Calculated properties

At the r²SCAN+rVV10 level, the reaction Si-O + H2 → Si-H + H-O of one molecule with one Si-O bond in fluorinated silicate glass (SiOF) containing 7 at.% F (Si36F8O68 cell) (final state, one representative site with initial d(Si–O) = 1.62 Å and ∠Si–O–Si = 128°, attacked Si neighbors 4 O, leaving O neighbors 2 Si) (remark: the glass is a bond-switching model) shows a distance from the attacked Si to the leaving O of 3.66 Å, a distance from the attacked Si to the molecule's attacking H of 1.44 Å, a distance from the molecule's attacking H to the transferred H of 2.87 Å and a distance from the leaving O to the transferred H of 0.97 Å. At the r²SCAN+rVV10 level, the reaction Si-O + H2 → Si-H + H-O of one molecule with one Si-O bond in amorphous SiO2 (at one 1.62 Å bond picked for a low transition state, with the attacked Si bonded to 4 O, and the leaving O to 2 Si at an angle of 132° to the bond, with the molecule beside it, before it reacts) (remark: a learned potential made the glass) shows a distance from the attacked Si to the leaving O of 1.62 Å, a distance from the attacked Si to the molecule's attacking H of 3.51 Å, a distance from the molecule's attacking H to the transferred H of 0.75 Å and a distance from the leaving O to the transferred H of 3.25 Å. According to r²SCAN+rVV10, the reaction Si-O + H2 → Si-H + H-O of one molecule with one Si-O bond in low-k organosilicate glass (SiCOH) with a 2:3 CH3:Si ratio (Si27C18O45H54 supercell) (at one 1.63 Å bond picked for a low product, with the attacked Si bonded to 3 O and 1 C, and the leaving O to 2 Si at an angle of 140° to the bond, with the molecule beside it, before it reacts) (remark: the glass is a bond-switching model) has a distance from the attacked Si to the leaving O of 1.63 Å, a distance from the attacked Si to the molecule's attacking H of 4.32 Å, a distance from the molecule's attacking H to the transferred H of 0.75 Å and a distance from the leaving O to the transferred H of 4.89 Å. According to r²SCAN+rVV10, the reaction Si-O + HBr → Si-Br + H-O of one molecule with one Si-O bond in organosilicate glass (SiCOH) with one methyl group to each Si (modelled as Si22C22O33H66) (at one 1.63 Å bond picked as typical, with the attacked Si bonded to 3 O and 1 C, and the leaving O to 2 Si at an angle of 130° to the bond, at the transition state) (remark: the glass is a bond-switching model) has a distance from the attacked Si to the leaving O of 1.97 Å, a distance from the attacked Si to the molecule's Br of 2.57 Å, a distance from the molecule's Br to the transferred H of 2.19 Å and a distance from the leaving O to the transferred H of 0.99 Å.